1. Al1 Co2 Mo1 [P4/mmm, tetragonal], neutral Mo monovacancy, supercell size: 32 atoms: HSE06 density of states N(E) averaged over approximately EF ± 0.4 eV 0.387 states/eV per atom